DFT results

Q: What does r²SCAN give for Pd5Pt2Zn4 intermetallic (#12)?
A: The absorptive part of the interband relative permittivity at 3 eV is 10 and the absorptive part of the interband relative permittivity at 5 eV is 5.7.

Q: What does r²SCAN give for Zr4FePt intermetallic (#97)?
A: The absorptive part of the interband relative permittivity at 3 eV is 14 and the absorptive part of the interband relative permittivity at 5 eV is 10.